We ran r2SCAN on rhombohedral Sr2Zn7 (R-3m, no. 166) and found that its modulus of elasticity in shear is 28 GPa and its Young's modulus E is 72 GPa.

We ran r2SCAN on orthorhombic Al5As3Se3 (Pmm2, no. 25) and found that its modulus of elasticity in shear is 30 GPa and its Young's modulus E is 76 GPa.

We ran r2SCAN+rVV10 on tetragonal ordered GaSb0.5P0.5 (I-42d, no. 122) and found that its modulus of elasticity in shear is 45 GPa and its Young's modulus E is 112 GPa.

When double perovskite Sr2CuWO6 is calculated with r2SCAN+U, the modulus of elasticity in shear is 59 GPa and the Young's modulus E is 155 GPa.

When rhombohedral ZnAl4As4S (R3m, no. 160) is calculated with r2SCAN, the modulus of elasticity in shear is 43 GPa and the Young's modulus E is 108 GPa.

We ran r2SCAN on monoclinic TbTiO3F (C2/m, no. 12) and found that its modulus of elasticity in shear is 43 GPa and its Young's modulus E is 111 GPa.

When monoclinic SiTe2 (C2/c, no. 15) is calculated with r2SCAN+rVV10, the modulus of elasticity in shear is 13 GPa and the Young's modulus E is 33 GPa.

We ran r2SCAN on orthorhombic CdZn4Se4S (Imm2, no. 44) and found that its modulus of elasticity in shear is 27 GPa and its Young's modulus E is 71 GPa.

When tetragonal Li4OsO5 (I4/m, no. 87) is calculated with r2SCAN, the modulus of elasticity in shear is 72 GPa and the Young's modulus E is 171 GPa.

When monoclinic CaLaFeMoO6 (P2_1, no. 4) is calculated with r2SCAN+U, the modulus of elasticity in shear is 75 GPa and the Young's modulus E is 197 GPa.

When tetragonal La4HfN5 (I4, no. 79) is calculated with r2SCAN, the modulus of elasticity in shear is 68 GPa and the Young's modulus E is 174 GPa.

When tetragonal LiZnPS4 (I-4, no. 82) is calculated with r2SCAN, the modulus of elasticity in shear is 17 GPa and the Young's modulus E is 43 GPa.

When NiAs-type TiAs is calculated with r2SCAN, the modulus of elasticity in shear is 73 GPa and the Young's modulus E is 183 GPa.

When cubic PmSe (Fm-3m, no. 225) is calculated with r2SCAN+rVV10, the modulus of elasticity in shear is 35 GPa and the Young's modulus E is 92 GPa.

When Ag4HfTe4 (I-42m) is calculated with r2SCAN, the modulus of elasticity in shear is 14 GPa and the Young's modulus E is 37 GPa.

When rhombohedral TiCo4Al3 (R-3m, no. 166) is calculated with r2SCAN, the modulus of elasticity in shear is 120 GPa and the Young's modulus E is 294 GPa.

We ran r2SCAN on Y3U2Ru4 (C2/m) and found that its modulus of elasticity in shear is 47 GPa and its Young's modulus E is 123 GPa.

We ran r2SCAN on Mn3GeC (I4/mcm) and found that its modulus of elasticity in shear is 92 GPa and its Young's modulus E is 227 GPa.

We ran r2SCAN on hexagonal LiBa3Ir2O9 (P6_3/mmc, no. 194) and found that its modulus of elasticity in shear is 40 GPa and its Young's modulus E is 104 GPa.

We ran r2SCAN+rVV10 on orthorhombic Li3AgS2 (Ibam, no. 72) and found that its modulus of elasticity in shear is 23 GPa and its Young's modulus E is 59 GPa.

We ran r2SCAN+rVV10 on anti-PbCl2-type Rb2S and found that its modulus of elasticity in shear is 8 GPa and its Young's modulus E is 21 GPa.

We ran r2SCAN on monoclinic GePN3 (P2_1, no. 4) and found that its modulus of elasticity in shear is 95 GPa and its Young's modulus E is 225 GPa.

We ran r2SCAN+rVV10 on orthorhombic NbVO5 (Pnma, no. 62) and found that its modulus of elasticity in shear is 41 GPa and its Young's modulus E is 109 GPa.

We ran r2SCAN+rVV10 on Li3H2 (R-3m) and found that its modulus of elasticity in shear is 17 GPa and its Young's modulus E is 43 GPa.